First-principles data

## CuMgNiZn (space group F4̄3m), at a pressure of 7.5 GPa
DFT (PBEsol) results
density of states within about 0.2 eV of the Fermi level: 0.393 states/eV per atom
mean Fermi velocity: 8.148 10⁵ m/s